Simulation summary

formula & symmetry & case & theory & remark & work function [eV] \\
\hline
Sc$_{4}$RhGa$_{3}$ intermetallic & - & (110)-oriented film, around 9 angstroms thick, outermost gallium swapped out for tin & HSE12s & - & 4.20 \\
Y6GaAs2 & P-62m & (10-10) surface, 20.3 Å film & PBEsol & - & 2.97 \\
LaZn$_{2}$In intermetallic & - & (001)-oriented film, ~8 Å thick, indexed on the ordered crystal's axes, outermost In replaced by Al & HSE06 & - & 3.24 \\
β-Mn-type Al$_{2}$Mo$_{3}$C (001) surface & - & d$_{slab}$ = 5.1 Å & HSE06 & - & 4.18 \\
hexagonal Ta$_{2}$Fe$_{3}$Ga intermetallic & P6$_{3}$/mmc & (10-10)-oriented surface, d$_{slab}$ = 4.2 Å & HSE06 & doubtful & 4.17 \\
monoclinic silver zinc fluoride Ag$_{3}$Zn$_{2}$F$_{8}$ (010) surface & C2/m & d$_{slab}$ = 9.6 Å & HSE06 & - & 7.50 \\
tetragonal LaZn$_{3}$Al intermetallic & I4mm & (100)-oriented surface, d$_{slab}$ = 8.6 Å & MS0 & - & 3.54 \\
tetragonal ytterbium copper silicide YbCu$_{2}$Si$_{2}$ (100) surface & I4/mmm & d$_{slab}$ = 5.9 Å & v2-sregTM & - & 4.25 \\
tetragonal calcium zirconium phosphide CaZrP (100) surface & P4/nmm & d$_{slab}$ = 6.2 Å & r²SCAN+SOC & - & 3.49 \\
tetragonal lanthanum gold germanide La$_{2}$AuGe (110) surface & P4/mmm & d$_{slab}$ = 10.3 Å & r2SCAN & - & 3.34 \\
rhombohedral NiSeS & R-3m & atomically thin sheet, 1 layer thick & LDA & - & 5.15 \\
Sc$_{2}$NiGa intermetallic & - & (110)-oriented film, thickness t ≈ 9 Å (ordered-cell indices) & HISS & - & 3.72 \\
orthorhombic tantalum niobium silicide TaNbSi (110) surface & Fmmm & d$_{slab}$ = 4.4 Å & HSE06 & - & 4.00 \\
monoclinic tantalum chromium sulfide Ta$_{2}$CrS$_{6}$ & C2/m & atomically thin sheet, 1 layer thick & r2SCAN & - & 5.33 \\
TiRu$_{2}$Ni$_{3}$Al$_{4}$ intermetallic & - & (110)-oriented film, around 8 angstroms thick, outermost aluminum swapped out for silver & r2SCAN & - & 4.64 \\
VCuAl & - & (001) film, about 8 Å thick, with Ag for the outermost Cu & rev-vdW-DF2+SOC & - & 4.79 \\